clean Ru(0001), reaction SiMe3(NHSiMe3) → C6H18NSi2* + H* (by C-H scission; SiMe3(NHSiMe3) = hexamethyldisilazane), 1.01 nm² surface unit cell / r2SCAN+rVV10 / Bader atomic charge of the Ru atom taking part in the reaction, at the transition state 0.07 e / Bader atomic charge of the C atom taking part in the reaction, at the transition state -0.96 e / Bader atomic charge of the H atom taking part in the reaction, at the transition state -0.03 e